Calculated properties

We ran r²SCAN+rVV10 on SrPb2O2BrCl (space group P-1) and found that its average distance from Br to its 2 nearest neighbors is 3.011 angstrom.